Calculated properties

PBE run on NbV₂Si₆ [#21] (remark: doubtful: it includes the strain energy of another functional's geometry) finished: energy of formation = -0.49 eV per atom